Simulation summary

r2SCAN predicts that a neutral Ge-on-Si antisite (site 2 of 4) in Ge5Si7 [P-4m2] (48-atom cell) has a mean radial shift ⟨Δr⟩ of the defect's first neighbours (negative if inward) of 0.037 Å and a largest displacement of a host atom of 0.037 Å.
HSE06 gives a (100) slab of Ca4FeO5 [I4/m] (7.3 Å film) a conduction band minimum below the vacuum level of 1.03 eV.
SevenNet-l3i5 (machine-learned potential) gives a (001) slab of AuAl8 [I4/mmm] (4.0 Å film) a surface energy σ of 0.77 J/m2.
HSE06 predicts that Ta [Im-3m] has a density of states N(E) averaged over approximately E_F ± 0.4 eV of 1.099 states/eV per atom.
LDA predicts that U3Pt3Sn4 [I-43d] (remark: not the ground state) has a density of states N(E) averaged over approximately E_F ± 0.4 eV of 2.188 states/eV per atom, a spin polarization P close to the Fermi level of 42.99 % and a highest spin magnetic moment among all atomic sites of 0.882 Bohr magnetons.
r2SCAN predicts that Lu incorporated on the Zr sublattice (Lu_Zr) (next to 4 Hf, 4 Zn and 4 Zr) in HfZr4Zn3 [P4/mmm] (1 in 16) (remark: doubtful: it relaxed to a cell whose proportions differ from the given one's by over 8%) has an energy of substitution of 0.14 eV.
r2SCAN gives Hf2Se3 [P21/m] a calculated bandgap of 0.00 eV.
r2SCAN predicts that Cl substituting for O (site 1 of 2) in NaCoNi2O6 [C2/m] (1 in 30) (remark: doubtful: the cell isn't fully relaxed) has a total spin magnetic moment of the cell of 1 Bohr magnetons and a highest spin magnetic moment among all atomic sites of 0.807 Bohr magnetons.
HSE06 predicts that CdHgSeTe [P3m1] has a calculated E_gap (HOMO-LUMO) of 0.133 eV.
PET-OMat-S (machine-learned potential) gives Mg2Ac2Ge2IBr [P2/m] (remark: doubtful: it includes the strain energy of another functional's geometry) a ΔH_f of -1.05 eV atom⁻¹.
HSE06 gives La incorporated on the Y sublattice (La_Y) in YFeC [P42/mmc] (1 in 8) (remark: doubtful) an energy of substitution of 0.65 eV.
r²SCAN+D3(BJ) predicts that a neutral Be interstitial in BeZnSe2 [P-4m2] (32-atom cell) has a calculated largest energy gap near the Fermi level of 1.352 eV and a calculated E_gap (HOMO-LUMO) of 0.929 eV.
r2SCAN gives MgCd2Zn2Se5 [R3m] a cell volume per atom of 25.8 Å³/atom.
r2SCAN predicts that Ba4Sn3GeO12 [P1] has an average distance from Sn to its 4 nearest neighbors of 2.017 Å.
PBEsol gives Nb6AlGaC2 [Amm2] a R(589 nm) of 50.90 %, a refractive index n (λ = 589 nm) of 3.517, a refractive index n (λ = 193 nm) of 1.989 and an imaginary part of the refractive index at 193 nm of 2.097.
PBEsol gives a (110) slab of V3Mn2Fe [P4/mmm] (8.0 Å film) a surface energy σ of 3.19 J/m2.
MS-PBEl gives the (100) surface of BeZn4Se3Te2 [Imm2] (6.1 Å film) (remark: doubtful: it includes the strain energy of another functional's geometry) a surface energy σ of 0.28 J/m2.
r2SCAN predicts that a neutral interstitial O atom (O_i) in CoCrP2 [Pmc21] (32-atom cell) has a density of states N(E) averaged over approximately E_F ± 0.4 eV of 0.424 states/eV per atom, a spin polarization P close to the Fermi level of -10.57 %, a total spin magnetic moment of the cell of 11.32 Bohr magnetons and a highest spin magnetic moment among all atomic sites of 1.908 Bohr magnetons.
r2SCAN predicts that the (001) surface of LuBiO4 [P2/c] (5.4 Å film) has a conduction band minimum below the vacuum level of 5.97 eV.
Stillinger-Weber (force field) gives CdHg2ZnS4 [P3m1] a cell volume per atom of 23.6 Å³/atom.
SG4 predicts that a (001) slab of Nb2W2Mo3 [C2/m] (21.1 Å film) has a density of states N(E) averaged over approximately E_F ± 0.2 eV of 0.629 states/eV per atom.
HSE06 predicts that a neutral missing Si atom (V_Si) (10-fold site) in CoNi3Ge2Si2 [Amm2] (32-atom cell, from the pure elements) (remark: doubtful: it includes the strain energy of another functional's geometry) has a formation enthalpy of 2.78 eV.
mBEEF gives a (100) slab of BaPd2InAl [P4/nmm] (9.1 Å film) (remark: doubtful: it includes the strain energy of another functional's geometry) a surface energy σ of 0.74 J/m2.
r2SCAN gives Au incorporated on the Ni sublattice (Au_Ni) in HfPtNi4 [F-43m] (1 in 16) a density of states N(E) averaged over approximately E_F ± 0.4 eV of 0.990 states/eV per atom.